First-principles data

r2SCAN-D4/SMD//B3LYP-D4 run on the aqueous cleavage of the Si-O bond of Si(CH3)(OH)2-OSi(OH)3 (a cluster model of a low-k organosilicate) by F⁻ with NH4⁺, 3 further explicit waters, etchant at 1 mol/L, its parts already together, associative path (remark: this method missed its lab check) finished: ΔG‡ at 25 °C (maximum rise in G from the reactants or any prior minimum) = 57.3 kJ mol⁻¹, log10 of the reaction rate per bond in 1/s from the Eyring equation at 25 °C with the preassociated etchant complex at 1 M = 2.8
ωB97M-V/SMD//B3LYP-D4 run on aqueous Si-N bond scission in Si(OSiH3)2(NH2)-NHSiH3, a silicon oxynitride cluster, by HF in the presence of H3PO4, 3 additional explicit water molecules, 1 M preassociated etchant, associative pathway (remark: this method missed its lab check; probably overstates the barrier, as another protonated group would leave first; ωB97M-V's Si-N barriers are far below those from measured etch rates) finished: ΔG‡ at 25 °C (maximum rise in G from the reactants or any prior minimum) = 71.3 kJ mol⁻¹, log10 of the reaction rate per bond in 1/s from the Eyring equation at 25 °C with the preassociated etchant complex at 1 M = 0.3
DLPNO-CCSD(T)/CBS//B3LYP-D4 plus ωB97M-V/SMD solvation run on OH⁻-induced Si–Si cleavage of Si(SiH3)F2-SiH3 in water (cluster model for Si), 2 extra explicit H2O, [etchant] = 1 M, associative pathway (remark: this method missed its lab check) finished: ΔG‡ at 25 °C (maximum rise in G from the reactants or any prior minimum) = 40.7 kJ mol⁻¹, common logarithm of the transition-state theory (TST) rate per bond per second in 1 molar etchant at 25 °C = 5.7
LC-ωPBE-D3(BJ)/SMD//B3LYP-D4 run on breaking of the Si-N bond in a cluster model of SiCN, SiF3-NHCH3, on reaction with OH⁻ in the aqueous phase, microsolvated by 3 additional waters, etchant at 1 mol L⁻¹, second alternative to the lowest-energy path found, associative mechanism (remark: this method missed its lab check; ωB97M-V's Si-N barriers are far below those from measured etch rates) finished: ΔG‡ at 25 °C (maximum rise in G from the reactants or any prior minimum) = 46.9 kJ mol⁻¹
PBE0-D3(BJ)/SMD//B3LYP-D4 run on gallium silicate model compound Si(OH)3-OGa(OH)2(H2O) undergoing Si–O cleavage by HF combined with H3O⁺ in aqueous medium, 3 additional explicit water molecules, 1 M preassociated etchant, alternative associative pathway, not the lowest path found (remark: this method missed its lab check; the metal has fewer neighbors than in many solids, so may react far more easily than its film; the metal may hold too few waters; forms with a further bridge, which can be much lower, were left out) finished: ΔG‡ at 25 °C (maximum rise in G from the reactants or any prior minimum) = 64.9 kJ mol⁻¹
ωB97M-V/C-PCM//B3LYP-D4 run on aqueous cleavage of the Si-C bond of Si(OH)F2-CH2SiH3 (a cluster model of SiC or SiCO) by F⁻ with NH4⁺, 3 additional explicit water molecules, 1 M preassociated etchant, associative pathway (remark: this method missed its lab check; B3LYP-D4 and ωB97M-V disagree, so the saddle may be misplaced) finished: ΔG‡ at 25 °C (maximum rise in G from the reactants or any prior minimum) = 136.2 kJ mol⁻¹, log10 of the reaction rate per bond in 1/s from the Eyring equation at 25 °C with the preassociated etchant complex at 1 M = -11.1
LC-ωPBE-D3(BJ)/SMD//B3LYP-D4 run on the aqueous cleavage of the Hf-N bond of Hf(NH2)3-NHHf(NH2)3 (a cluster model of a nitrogen-rich nitride of Hf) by OH⁻, 3 further explicit waters, etchant at 1 mol/L, hydrolysis (remark: this method missed its lab check; the metal has fewer neighbors than in many solids, so may react far more easily than its film; the metal may hold too few waters; ωB97M-V's barriers on metals are below measured ones; forms with a further bridge, which can be much lower, were left out) finished: ΔG‡ at 25 °C (maximum rise in G from the reactants or any prior minimum) = 55.5 kJ mol⁻¹, common logarithm of the transition-state theory (TST) rate per bond per second in 1 molar etchant at 25 °C = 3.1
PBE0-D3(BJ)/SMD//B3LYP-D4 run on aqueous-phase hydrolysis of the Si-O linkage by H3O⁺ in the Si(OH)3-OSiH3 cluster representing SiO2, 4 extra explicit H2O, [etchant] = 1 M, associative pathway (remark: this method missed its lab check; probably too high, as the hydronium must stay beside the bond) finished: ΔG‡ at 25 °C (maximum rise in G from the reactants or any prior minimum) = 81.3 kJ mol⁻¹, common logarithm of the transition-state theory (TST) rate per bond per second in 1 molar etchant at 25 °C = -1.5
ωB97M-V/C-PCM//B3LYP-D4 run on bond-breaking attack by aqueous HF2⁻, with NH4⁺ present, on the Si–O bond of the low-k SiOCH model cluster Si(CH3)2(OH)–OSiH3, 3 additional explicit water molecules, 1 M preassociated etchant, associative pathway (remark: this method missed its lab check) finished: ΔG‡ at 25 °C (maximum rise in G from the reactants or any prior minimum) = 76.1 kJ mol⁻¹, log10 of the reaction rate per bond in 1/s from the Eyring equation at 25 °C with the preassociated etchant complex at 1 M = -0.5
r2SCAN-D4/SMD//B3LYP-D4 run on breaking of the Al-N bond in a cluster model of AlN, AlCl2(H2O)-NHAl(OH)2(H2O), on reaction with OH⁻ in the aqueous phase, 1 M etchant, +3 explicit H2O, hydrolytic cleavage (remark: this method missed its lab check; the metal has fewer neighbors than in many solids, so may react far more easily than its film; the metal may hold too few waters; ωB97M-V's barriers on metals are below measured ones; forms with a further bridge, which can be much lower, were left out) finished: ΔG‡ at 25 °C (maximum rise in G from the reactants or any prior minimum) = 37.2 kJ mol⁻¹, common logarithm of the transition-state theory (TST) rate per bond per second in 1 molar etchant at 25 °C = 6.3
r2SCAN-D4/SMD//B3LYP-D4 run on scission of the Si-N bond of Si(NH2)(OH)2-NHSiH3 (a Si3N4 model cluster) by H2PO4⁻ in aqueous solution, 3 additional explicit water molecules, 1 M etchant, associative pathway, not the lowest path found (remark: this method missed its lab check; ωB97M-V's Si-N barriers are far below those from measured etch rates) finished: ΔG‡ at 25 °C (maximum rise in G from the reactants or any prior minimum) = 39.5 kJ mol⁻¹
r2SCAN-D4/SMD//B3LYP-D4 run on bond-breaking attack by aqueous OH⁻, with N(CH3)4⁺ present, on the Si–O bond of the low-k SiOCH model cluster Si(CH3)2(OH)–OSi(OH)3, 3 additional explicit water molecules, 1 M preassociated etchant, associative pathway (remark: this method missed its lab check) finished: ΔG‡ at 25 °C (maximum rise in G from the reactants or any prior minimum) = 90.9 kJ mol⁻¹, log10 of the reaction rate per bond in 1/s from the Eyring equation at 25 °C with the preassociated etchant complex at 1 M = -3.1
LC-ωPBE-D3(BJ)/SMD//B3LYP-D4 run on Si(NH2)2(OH)-OSiH3 + H2F3⁻ reaction in water (Si–O cleavage, silicon oxynitride cluster model), 3 additional explicit water molecules, 1 M etchant, associative pathway, not the lowest path found (remark: this method missed its lab check) finished: ΔG‡ at 25 °C (maximum rise in G from the reactants or any prior minimum) = 99.0 kJ mol⁻¹
PBE0-D3(BJ)/SMD//B3LYP-D4 run on hydrolytic cleavage of the Si–O bond in aqueous Si(OH)3-OH, microsolvated by 2 additional waters, in pure water, associative channel (remark: this method missed its lab check) finished: ΔG‡ at 25 °C (maximum rise in G from the reactants or any prior minimum) = 91.2 kJ mol⁻¹, log10 k (Eyring, per bond, k in s⁻¹, 25 °C, pure water) = -3.2
r2SCAN-D4/SMD//B3LYP-D4 run on the aqueous cleavage of the Si-N bond of Si(NHSiH3)2(OH)-NHSiH3 (a cluster model of silicon nitride) by acetic acid, 3 further explicit waters, etchant at 1 mol/L, an alternative to the lowest path found, associative path (remark: this method missed its lab check; ωB97M-V's Si-N barriers are far below those from measured etch rates) finished: ΔG‡ at 25 °C (maximum rise in G from the reactants or any prior minimum) = 55.5 kJ mol⁻¹
LC-ωPBE-D3(BJ)/SMD//B3LYP-D4 run on Si-H bond scission in SiH(NH2)2-H by OH⁻ in aqueous solution, as a model of hydrogen-rich nitride or polysilazane, 3 additional explicit water molecules, 1 M etchant, associative pathway, not the lowest path found (remark: this method missed its lab check) finished: ΔG‡ at 25 °C (maximum rise in G from the reactants or any prior minimum) = 70.4 kJ mol⁻¹
LC-ωPBE-D3(BJ)/SMD//B3LYP-D4 run on Hf-O bond-breaking reaction in wet etching of Hf silicate by aqueous HCl (cluster model HfF3-OSi(OH)3), 3 additional explicit water molecules, 1 M pre-associated etchant, alternative to the lowest pathway found, incoming group binds to the metal first (remark: this method missed its lab check; the metal has fewer neighbors than in many solids, so may react far more easily than its film; the metal may hold too few waters; ωB97M-V's barriers on metals are below measured ones; forms with a further bridge, which can be much lower, were left out) finished: ΔG‡ at 25 °C (maximum rise in G from the reactants or any prior minimum) = 46.6 kJ mol⁻¹
r2SCAN-D4/SMD//B3LYP-D4 run on aqueous-phase hydrolysis of the Si-Ge linkage by H3O⁺ in the Si(GeH3)2(OH)-GeH3 cluster representing SiGe, 3 additional explicit water molecules, 1 M etchant, direct pathway without adduct formation (remark: this method missed its lab check; probably too high, as the hydronium must stay beside the bond; ωB97M-V's barriers for Ge and SiGe are far above those from measured etch rates) finished: ΔG‡ at 25 °C (maximum rise in G from the reactants or any prior minimum) = 137.9 kJ mol⁻¹, common logarithm of the transition-state theory (TST) rate per bond per second in 1 molar etchant at 25 °C = -11.4
ωB97M-V/C-PCM//B3LYP-D4 run on OH⁻-induced Si–Si cleavage of SiH2(SiH3)-SiH3 in water (cluster model for Si), 2 extra explicit H2O, [etchant] = 1 M, associative pathway (remark: this method missed its lab check) finished: ΔG‡ at 25 °C (maximum rise in G from the reactants or any prior minimum) = 37.8 kJ mol⁻¹, common logarithm of the transition-state theory (TST) rate per bond per second in 1 molar etchant at 25 °C = 6.2
LC-ωPBE-D3(BJ)/SMD//B3LYP-D4 run on aqueous cleavage of the Si-N bond of Si(SiH3)(NH2)2-NHSiH3 (a cluster model of silicon-rich nitride) by water (helped by H3PO4), 3 extra explicit H2O, [etchant] = 1 M, associative pathway (remark: this method missed its lab check; probably overstates the barrier, as another protonated group would leave first; another of the molecules may react from a side branch more easily; ωB97M-V's Si-N barriers are far below those from measured etch rates) finished: ΔG‡ at 25 °C (maximum rise in G from the reactants or any prior minimum) = 39.5 kJ mol⁻¹, common logarithm of the transition-state theory (TST) rate per bond per second in 1 molar etchant at 25 °C = 5.9
ωB97M-V/C-PCM//B3LYP-D4 run on aqueous cleavage of the Si-Sb bond of SiF3-SbH2 (a cluster model of antimony-doped silicon) by water, microsolvated by 3 additional waters, in pure water, associative channel (remark: this method missed its lab check) finished: ΔG‡ at 25 °C (maximum rise in G from the reactants or any prior minimum) = 56.3 kJ mol⁻¹, log10 k (Eyring, per bond, k in s⁻¹, 25 °C, pure water) = 2.9
r2SCAN-D4/SMD//B3LYP-D4 run on aqueous cleavage of the Si-O bond of Si(OH)-O at a bridgehead of the cage Si(OSiH2O)3SiH (a cluster model of SiO2) by water (helped by H3PO4), 3 additional explicit water molecules, 1 M etchant, associative pathway, not the lowest path found (remark: this method missed its lab check) finished: ΔG‡ at 25 °C (maximum rise in G from the reactants or any prior minimum) = 79.3 kJ mol⁻¹
LC-ωPBE-D3(BJ)/SMD//B3LYP-D4 run on Si-O bond-cleavage reaction of Si(C(CH3)3)(OH)2-OSiH3 with H3PO4 in aqueous medium (cluster model of low-k film or silane monolayer), 3 additional explicit water molecules, 1 M etchant, associative pathway, not the lowest path found (remark: this method missed its lab check) finished: ΔG‡ at 25 °C (maximum rise in G from the reactants or any prior minimum) = 98.6 kJ mol⁻¹
PBE0-D3(BJ)/SMD//B3LYP-D4 run on acid hydrolysis of the Si-C bond of SiF3-CH2NH2 by H3O⁺ in water (cluster model of an as-deposited or plasma-treated low-k film), 3 additional explicit water molecules, 1 M etchant, associative pathway, not the lowest path found (remark: this method missed its lab check) finished: ΔG‡ at 25 °C (maximum rise in G from the reactants or any prior minimum) = 131.0 kJ mol⁻¹
r2SCAN-D4/SMD//B3LYP-D4 run on H3PO4-assisted hydrolysis of the B-O bond in B(OH)F-OSi(OH)3 (a borosilicate glass cluster model) in aqueous solution, microsolvated by 3 additional waters, etchant at 1 mol L⁻¹, second alternative to the lowest-energy path found, associative mechanism (remark: this method missed its lab check) finished: ΔG‡ at 25 °C (maximum rise in G from the reactants or any prior minimum) = 54.2 kJ mol⁻¹
r2SCAN-D4/SMD//B3LYP-D4 run on aqueous-phase scission of the tantalum–oxygen bond in TaO(OH)2-OTaO(OH)2 (a molecular model for Ta2O5) by NH3, microsolvated by 3 additional H2O, etchant at 1 M, associative route (new group binds the metal first), not the lowest identified (remark: this method missed its lab check; the metal has fewer neighbors than in many solids, so may react far more easily than its film; the metal may hold too few waters; ωB97M-V's barriers on metals are below measured ones; forms with a further bridge, which can be much lower, were left out) finished: ΔG‡ at 25 °C (maximum rise in G from the reactants or any prior minimum) = 72.3 kJ mol⁻¹
LC-ωPBE-D3(BJ)/SMD//B3LYP-D4 run on breaking of the Al-N bond in a cluster model of AlN, Al(OH)F(H2O)-NHAl(OH)2(H2O), on reaction with HF2⁻ in the aqueous phase, 3 additional explicit water molecules, 1 M etchant, pathway in which the metal first binds the incoming group (remark: this method missed its lab check; rough, as its top isn't a saddle; the metal has fewer neighbors than in many solids, so may react far more easily than its film; the metal may hold too few waters; ωB97M-V's barriers on metals are below measured ones; forms with a further bridge, which can be much lower, were left out) finished: ΔG‡ at 25 °C (maximum rise in G from the reactants or any prior minimum) = 45.0 kJ mol⁻¹, common logarithm of the transition-state theory (TST) rate per bond per second in 1 molar etchant at 25 °C = 4.9
PBE0-D3(BJ)/SMD//B3LYP-D4 run on aqueous cleavage of the Si-Si bond of SiH2-SiH2 in the ring SiH2(SiH2)4 (a cluster model of amorphous silicon) by HF, 3 additional explicit water molecules, 1 M etchant, direct pathway without adduct formation (remark: this method missed its lab check) finished: ΔG‡ at 25 °C (maximum rise in G from the reactants or any prior minimum) = 108.0 kJ mol⁻¹, common logarithm of the transition-state theory (TST) rate per bond per second in 1 molar etchant at 25 °C = -6.1
r2SCAN-D4/SMD//B3LYP-D4 run on H2SO5 oxidation of the Si–H bond of the Si model cluster Si(SiH3)(OH)2–H in water, 3 more H2O in the explicit shell, preassociated etchant at 1 mol/L, alternative to the lowest route, oxidation in one elementary step (remark: this method missed its lab check) finished: ΔG‡ at 25 °C (maximum rise in G from the reactants or any prior minimum) = 60.4 kJ mol⁻¹
ωB97M-V/C-PCM//B3LYP-D4 run on the aqueous cleavage of the Mo-O bond of MoO2(OH)-OMoO2OH (a cluster model of MoO3) by two HF, 3 further explicit waters, etchant at 1 mol/L, its parts already together, a path on which the metal first binds the new group (remark: this method missed its lab check; a lower path may exist; the metal has fewer neighbors than in many solids, so may react far more easily than its film; the metal may hold too few waters; ωB97M-V's barriers on metals are below measured ones; forms with a further bridge, which can be much lower, were left out) finished: ΔG‡ at 25 °C (maximum rise in G from the reactants or any prior minimum) = 35.0 kJ mol⁻¹, log10 of the reaction rate per bond in 1/s from the Eyring equation at 25 °C with the preassociated etchant complex at 1 M = 6.7
r2SCAN-D4/SMD//B3LYP-D4 run on breaking of the Ge-Si bond in a cluster model of SiGe, GeH2(SiH3)-SiH3, on reaction with OH⁻ in the aqueous phase, 2 additional explicit water molecules, 1 M etchant, direct pathway without adduct formation (remark: this method missed its lab check; ωB97M-V's barriers for Ge and SiGe are far above those from measured etch rates) finished: ΔG‡ at 25 °C (maximum rise in G from the reactants or any prior minimum) = 103.3 kJ mol⁻¹, common logarithm of the transition-state theory (TST) rate per bond per second in 1 molar etchant at 25 °C = -5.3
PBE0-D3(BJ)/SMD//B3LYP-D4 run on the aqueous cleavage of the Si-N bond of Si(NHSiH3)2F-NHSiH3 (a cluster model of silicon nitride) by water (helped by acetic acid), 3 further explicit waters, etchant at 1 mol/L, associative path (remark: this method missed its lab check; ωB97M-V's Si-N barriers are far below those from measured etch rates) finished: ΔG‡ at 25 °C (maximum rise in G from the reactants or any prior minimum) = 46.3 kJ mol⁻¹, common logarithm of the transition-state theory (TST) rate per bond per second in 1 molar etchant at 25 °C = 4.7